Simulation summary

Crystal & Symmetry & Method & a-axis length [Å] & Unit-cell parameter c [Å] \\
\hline
HgCd2SeTe2 & #156 & r2SCAN & 4.564 & 11.10 \\